Computed values

According to ωB97X-D3(BJ), the reactant complex of the gas-phase ligand exchange Al(CH3)2Cl + Al(N(CH3)2)3 → Al(N(CH3)2)(CH3)2 + Al(N(CH3)2)2Cl (singlet) has a Al-Cl distance (bond that the reaction forms) of 4.31 Å and a Al-Cl Mayer bond order (bond that the reaction forms) of 0.00.